Calculated properties

| compound | space group | functional | remark | calculated k-mesh bandgap (can be wider than the actual bandgap, values under 0.1 eV given as 0) [eV] |
|---|---|---|---|---|
| Ir2Eu6N6O | R-3 | PBE+U | - | 0.00 |
| TaNi3Ag2O8 | R-3m | PBE+U | - | 0.00 |
| CoLiAs2O7 | C2 | r²SCAN | - | 0.95 |
| V4RbO9 | Ama2 | r²SCAN | - | 0.24 |
| Bi8Fe3Y4 | P-4m2 | PBE | - | 0.00 |
| NaNi2BiF8 | I422 | r²SCAN | - | 2.21 |
| Mn8Zn3NiO16 | P-4m2 | r²SCAN | - | 0.00 |
| FeAg3Cs2O4 | Ibam | PBE+U | - | 0.42 |
| K2Sb2Fe2O7 | P-3m1 | r²SCAN | - | 2.69 |
| Ho5Eu3Rh2Cd2 | F-43m | PBE+U | 4f levels left out | 0.00 |
| CrSmTeO6 | P-31c | r²SCAN | 4f levels left out | 2.41 |
| Mn8Mg15Ba6 | Fm-3m | PBE | - | 0.00 |